First-principles data

formula  case  functional  remark  reaction enthalpy at 298 K [eV]
reaction Ru(tmm)(CO)3(g) + 1/4 chd(g) → Ru(s) + 2/3 C6H6(g) + CH3CCH(g) + 3/2 CO2(g)  chd: 1,3-cyclohexadiene, tmm: trimethylenemethane  CCSD(T) with measured sublimation enthalpies  -  0.30
reaction MoH2(EtCp)2(g) + 14 HCOOH(g) → Mo(s) + 28 CO(g) + 24 H2(g)  -  CCSD(T) with measured sublimation enthalpies  -  20.55
the reaction CoCp(CO)2(g) + 2 SiH4(g) → CoSi2(s) + 5/2 C2H2(g) + 2 CO(g) + 4 H2(g)  -  ωB97M(2) with measured sublimation enthalpies and rev-vdW-DF2's formation energy of the solid  the same calculation in ωB97M-V missed its lab check  5.86
the reaction Ir(acac)(CO)2(g) + 9/2 O2(g) → Ir(s) + 6 CO2(g) + CO(g) + 7/2 H2(g)  acac: acetylacetonate  ωB97M(2) with measured sublimation enthalpies  the same calculation in ωB97M-V missed its lab check  -17.75